Computed values

| Crystal | Symmetry | Functional | net spin moment [μB/atom] |
|---|---|---|---|
| CuBe$_2$GaTe$_4$ | I$\bar{4}$2m | HSE06 | 0.00 |